r²SCAN+U predicts that the (110) surface of Cr2V4O13 [P21/c] has a H adsorption energy at an anion site of -0.94 eV.

r²SCAN predicts that Ge1 P4 Si1 Zn2 [#82] has a total magnetic moment per atom of 0.00 μB/atom.

r²SCAN+rVV10 gives the Mg1 Ni2(1 0 0) surface [#227] a work function of 4.12 eV.

r²SCAN+rVV10 predicts that Dy2InTe [R-3m] has a K$_{0}$ of 62 GPa.

r²SCAN gives the (010) surface of Ca2LaTaO6 [Pc] a valence band maximum below the vacuum level of 5.96 eV.

r²SCAN gives the neutral yttrium vacancy in Ag1 Pb1 Y1 [#189] (Y-rich growth conditions) a ΔE$_{f}$ of 2.59 eV.

r²SCAN predicts that a neutral Ga vacancy in Ca3Ga2O6 [I4/mmm] has a change in total cell magnetization due to one vacancy of 1 μ_B.

HSE06 gives Cu1 La1 O8 W2 [#2] a calculated band gap E$_{g}$ of 2.67 eV.

r²SCAN gives B1 Ga7 Gd24 O48 [#8] a ΔH$_{f}$ of -3.36 eV per atom.

HSE06 gives La1 O1 P1 Zn1 [#129] a mean atomic volume of 18.2 Å³ per atom.

r²SCAN gives Cd1 Pt1 Si1 [#129] a K$_{0}$ of 123 GPa.

optB88-vdW gives Ca2 Cu1 [#62] a ΔH$_{f}$ of -0.17 eV per atom.

r²SCAN gives the tetragonal Heusler Rh$_{2}$FeSn(1 1 2) surface a work function of 4.61 eV.

the study of doping limits (r²SCAN, against HSE06's band edges) gives C1 Ga3 N3 Si1 [#6] an n-type doping limit below the CBM of 0.93 eV and a p-type Fermi-level pinning energy above the valence-band maximum of 2.14 eV.

r²SCAN gives the (10-11) surface of Hf2Ti3Ge3 [P63/mcm] (remark: perhaps lowered by a distortion) a γ$_{surf}$ of 1.70 J/m^2.

r²SCAN predicts that the Al3 La1 Pt2(10$\bar{1}$0) surface [#191] has a γ$_{surf}$ of 1.25 J/m^2.